{"compound": "BiSbTe3", "system": "sheet", "method": "DFT (PBEsol)", "remark": "doubtful", "directionally averaged hole effective mass (harmonic mean) [m0]": 0.479}
{"compound": "BST50 (BaSrTi2O6)", "space_group": "P4/mmm", "system": "uniaxial strain ε = +2.4% along [100]", "method": "DFT (r2SCAN)", "directionally averaged hole effective mass (harmonic mean) [m0]": 1.203, "E_strain [meV/atom]": 6.454, "stress along the uniaxial loading direction (positive for tension) [GPa]": 6.913}
{"compound": "Sn2S3Se", "space_group": "Pmc2_1", "method": "PBE+D3(BJ)", "remark": "doubtful", "directionally averaged hole effective mass (harmonic mean) [m0]": 0.820}
{"compound": "BaPbZr2O6", "space_group": "Pmm2", "system": "+3% uniaxial strain along [001]", "method": "DFT (LDA)", "remark": "doubtful", "directionally averaged hole effective mass (harmonic mean) [m0]": 0.969, "stress along the uniaxial loading direction (positive for tension) [GPa]": 3.973}